Simulation summary

Sr₃Ga₈ (Immm, orthorhombic) was studied in r²SCAN, where its magnetization M equals 0.00 μB per atom.